PBEsol predicts that NbP2Ta in #7 (+1.5% isotropic strain within the (001) plane) has a volume per atom of 16 Å³/atom.

PBEsol gives CdPbSe2 in #166 a volume per atom of 25 Å³/atom.